Simulation summary

| compound | system | theory | remark | result |
|---|---|---|---|---|
| SiGe (F-43m) with C on 3.12% of the Si sites (7.3×10²⁰ cm⁻³) | ordered alloy, periodic array of neutral dopants, at the undoped r2SCAN lattice, site symmetry -43m | r²SCAN | not checked against measurements | mean nearest-neighbour distance of carbon 2.113 Å; C off-center displacement 0.00 Å; average first-nearest-neighbor (1NN) distance at the host site prior to substitution 2.402 Å |
| amorphous In-Ga-Zn-O (In:Ga:Zn = 3:1:1) | O atom (bonded to 1 In, 1 Ga and 1 Zn; 3.31 Å from the defect) at an O vacancy (charge +2; the missing O was bonded to 2 In and 2 Zn; nearest metals In at 2.2 Å, In at 2.3 Å, Zn at 2.4 Å, Zn at 2.8 Å and Zn at 3.0 Å) | r²SCAN | not checked against measurements; a learned potential made the glass; without the cell's charged background, about 0.2 eV higher per unit of positive charge; with the core hole its sign may differ | O 1s binding energy shift without final-state effects, relative to the O average in the defect-free film 0.35 eV; O 1s binding energy shift without final-state effects, relative to the same atom in the absence of the defect 0.12 eV |
| clean (0001) facet of Ru | reaction [C2H3O2]* + MoCl5 → Cl* + [C2H3O2]MoCl4* at a full inhibitor layer of acetic acid (bound by AcOH → C2H3O2* + ½ H2; 7.6 per nm²), less one molecule per cell,, 1.57 nm² cell, gas at 10 Pa | transition-state theory on rev-vdW-DF2//r2SCAN+rVV10 | not checked against measurements; from a constrained structure, not a true saddle; the adsorbed precursor is ionized, so this holds only at about one per cell; the product can fall back, so it assumes a further step that takes 1 s; the top may be a constrained point on the way into the layer; with estimated vibrations | log10 of the site-normalised net rate (s⁻¹) at 250 °C, parallel reactions not considered 2.1; log10 of the site-normalised net rate (s⁻¹) at 400 °C, parallel reactions not considered -0.7; log10 of the site-normalised net rate (s⁻¹) at 550 °C, parallel reactions not considered -3.1 |
| isolated neutral Kr–Bi diatomic system | lowest electronic state found, the interaction energy over the bare nuclei's repulsion | scalar-relativistic r2SCAN | not checked against measurements; lacks spin-orbit coupling, which matters here | screening function at r = 1.8 Å 0.000633; screening function at r = 2 Å 0.000363; screening function at r = 2.2 Å 0.000218; screening function at r = 2.4 Å 0.000145; screening function at r = 2.6 Å 0.000107; screening function at r = 2.8 Å 6.38e-05 |